First-principles data

crystal  case  functional  d_C–O of the adsorbed species [angstrom]  d_Al–N of the adsorbed species [angstrom]  length of the longest C-N bond within the adsorbed species [angstrom]  length of the longest Al-H bond within the adsorbed species [angstrom]
AlH2(dmap) adsorbed on Al-terminated Ni2Al3(10-11)  dmap: 1-dimethylamino-2-propoxide  rev-vdW-DF2  1.43  2.09  1.49  1.78